DFT results

TiAu₄ [C2/m, monoclinic] by hybrid DFT (HSE06) -> DOS within ~0.4 eV of EF 0.457 states/eV per atom
Mg₆IrBi₂ [P31m, trigonal], neutral Bi on the Mg site (9-fold site), periodic cell with 27 atoms by HISS -> DOS within ~0.4 eV of EF 0.199 states/eV per atom
rock-salt YSe [Fm3̄m, cubic], Te at the Se position, 1 in every 27 substituted by DFT (PBEsol) -> DOS within ~0.4 eV of EF 0.455 states/eV per atom
Sc4AgZn [P4/mmm] by DFT (PBEsol) -> DOS within ~0.4 eV of EF 1.369 states/eV per atom
La₄InTe₃ [I4/mmm, tetragonal], Pb at the In position, 1 in every 4 substituted by r2SCAN+SOC -> DOS within ~0.4 eV of EF 0.465 states/eV per atom
WPt₁₂Al₃ [P4/mmm, tetragonal], Ni at the Al position (site 1 of 2), 1 in every 6 substituted by DFT (PBEsol) -> DOS within ~0.4 eV of EF 0.717 states/eV per atom, DOS spin polarization near EF -12.56 %, M_tot per cell 1.583 μ_B, largest atomic spin magnetic moment 0.862 μ_B
Ti₆O [P3̄1c, trigonal], Se at the O position, 1 in every 6 substituted by DFT (PBEsol) -> DOS within ~0.4 eV of EF 0.869 states/eV per atom
TiTa₄Mo [P1̄, triclinic] by OFR2 -> DOS within ~0.4 eV of EF 1.154 states/eV per atom